Compound	System	Theory	d_min(C–Rh), adsorbate C to surface Rh [Å]	max. C-C bond length (adsorbate) [Å]
ring-C6 adsorbed on Rh(111)	ring-C6: a ring of bare carbon atoms	rev-vdW-DF2	2.01	1.45